- Rb (Im-3m), +3% uniaxial strain along [001], other dimensions held: PET-OMAD-S (machine-learned potential) strain-induced change in total energy 2.193 meV/atom, uniaxial stress σ (positive in tension) 0.340 GPa
- NaCl-type potassium iodide, uniaxially strained by -1.5% along [110]: PET-MAD-S 1.6 (machine-learned potential) strain-induced change in total energy 0.415 meV/atom, uniaxial stress σ (positive in tension) -0.203 GPa
- rhombohedral bismuth antimonide (#160), uniaxially strained by +4.5% along [0001]: PW91 strain-induced change in total energy 4.947 meV/atom, uniaxial stress σ (positive in tension) 0.935 GPa
- rhombohedral AlIn<sub>2</sub>Sc<sub>4</sub>N<sub>7</sub> (#160), uniaxially strained by -1.5% along [0001]: GGA-PBE strain-induced change in total energy 3.023 meV/atom, uniaxial stress σ (positive in tension) -5.396 GPa
- WS2 (P63/mmc), +1% biaxial strain in the (0001) plane: vdW-DF-cx strain-induced change in total energy 3.215 meV/atom, mean biaxial stress (tension positive) 2.848 GPa
- SnSiO4 (P21), -1.5% biaxial strain in the (010) plane, other dimensions held: GGA-PBEsol strain-induced change in total energy 1.658 meV/atom, mean biaxial stress (tension positive) -0.817 GPa
- TaNbC (P3m1), +1% uniaxial strain along [1-100]: PET-OMAD-S (machine-learned potential) strain-induced change in total energy 1.259 meV/atom, uniaxial stress σ (positive in tension) 2.861 GPa
- LuNbO4 (P2/c), +0.75% biaxial strain in the (001) plane: MACE-MPA-0+D3(BJ) (machine-learned potential) strain-induced change in total energy 1.138 meV/atom, mean biaxial stress (tension positive) 2.002 GPa